Computed values

At the vdW-DF2 level, ordered Hf₀.₇₅Zr₀.₂₅InN₂ (I4mm, tetragonal) (remark: doubtful: it includes the strain energy of another functional's geometry) shows an enthalpy of mixing ΔH_mix from the P4/nmm end members HfInN₂ and ZrInN₂ of -0.837 meV/atom.
According to HSE06, Hg substituting for In in Mg2InPN4 (Pmn21) (1 in 8) has a calculated largest eigenvalue gap in the neighborhood of the Fermi level of 1.868 eV, a calculated electronic gap between occupied and empty levels of 1.027 eV, a cell spin magnetic moment of 1 μB and a maximum spin magnetic moment on a single atom of 0.448 μB.
According to r²SCAN, Sr2NiO3Cl (P4/nmm) has a density of states within about 0.4 eV of the Fermi energy of 0.261 states/eV per atom, a spin polarisation of the electronic states near the Fermi level of 53.72 % and a maximum spin magnetic moment on a single atom of 0.933 μB.
According to r²SCAN, a Cs₂UBr₆(111) slab (Fm3̄m, cubic) (t_film = 6.4 Å) (remark: doubtful: the run may have ended in a false, metastable or unconverged electronic or spin state) has a conduction band minimum below the vacuum level of 3.73 eV.
According to HSE06, silicon incorporated on the gallium sublattice (site 2 of 7) in ordered In₀.₁₂₅Ga₀.₈₇₅P₀.₆₂₅As₀.₃₇₅ (Pm, monoclinic) (1 of 28 replaced) (remark: doubtful: it includes the strain energy of another functional's geometry) has a substitution energy E_sub of 1.92 eV.
At the HSE06 level, an Y₄AsTe₃(100) slab (I4/mmm, tetragonal) (t_film = 12.0 Å) shows an E_vac − EF of 2.99 eV.
At the r²SCAN level, BaBePH (P3m1, trigonal) shows a GH of 45.54 GPa, an isotropic Young's modulus in the Voigt–Reuss–Hill (VRH) scheme of 109.6 GPa, a second-order elastic constant C11 of 122.9 GPa, a second-order elastic constant C12 of 27.87 GPa, a second-order elastic constant C13 of 34.72 GPa and a second-order elastic constant C33 of 114.4 GPa.
At the r²SCAN level, a neutral vacancy on the platinum sublattice in ZrPtGa (P6₃/mmc, hexagonal) (36 atoms/cell) shows a density of states within about 0.4 eV of the Fermi energy of 0.552 states/eV per atom.
According to LDA, a Zr₃Zn₄In₂(110) slab (C2/m, monoclinic) (t_film = 7.9 Å) has a density of states within about 0.2 eV of the Fermi energy of 0.928 states/eV per atom.
At the r²SCAN level, carbon incorporated on the nitrogen sublattice (site 2 of 4) in Hf₅Zr₂N₇ (I4/mmm, tetragonal) (x_C = 14.3%) shows a cell length a of 3.224 angstrom, a unit-cell parameter c of 31.95 angstrom, a mean distance between the dopant and its 6 nearest neighbours of 2.273 angstrom and a relative change in volume per atom of 1.158 %.
At the N12 level, a neutral Rh vacancy (site 2 of 2) in ScZrRh6 (P4/mmm) (32-atom cell, from the pure elements) (remark: doubtful: it includes the strain energy of another functional's geometry) shows a ΔEf of 2.42 eV.
According to r2SCAN+D3(BJ), neutral antisite sulfur on the selenium sublattice (site 2 of 5) in ordered In₀.₃₇₅Ga₀.₆₂₅Se₀.₆₂₅S₀.₃₇₅ (P3m1, trigonal) (64 atoms/cell) has a mean outward displacement of first-shell atoms from the defect site of -0.038 angstrom and a greatest distance moved by any host atom of 0.038 angstrom.
At the PBEsol level, a neutral vacancy on the copper sublattice in ZrCu₄Al₈ (Immm, orthorhombic) (26-atom simulation cell, with respect to the elemental phases) shows a ΔEf of 0.80 eV.
At the HSE06 level, Cu substituting for Ru in RuRhNi2Al4 (P4/mmm) (1 in 4) shows a density of states within about 0.4 eV of the Fermi energy of 0.318 states/eV per atom.
According to SevenNet-l3i5 (machine-learned potential), C substituting for O in Ca6In2O (Fm-3m) (1 in 4) has a substitution energy E_sub of 6.12 eV.
According to r2SCAN+rVV10, TaNb5Co7 (R3m) (remark: doubtful: the cells may be in different spin or electronic states, so their differences needn't come from the stated change) has a density of states within about 0.4 eV of the Fermi energy of 1.179 states/eV per atom.